Simulation summary

amorphous phase of InGaZnO₄ (270 K/ps quench), O atom (bonded to 1 Ga and 2 Zn; 1.72 Å from the defect) at interstitial H (charge -1; as a hydroxyl; nearest metals Ga at 2.6 Å, Zn at 2.6 Å, Ga at 2.7 Å, Zn at 2.7 Å and In at 3.0 Å) by HSE06 on r²SCAN geometries (remark: such values missed their lab check; a learned potential made the glass; it may ionize in a larger cell; metals trap two of the electrons, and in HSE06 such forms are almost never as stable as charge +1; includes a lasting rearrangement of the glass) => ¹⁷O quadrupolar coupling constant C_Q 4.86 MHz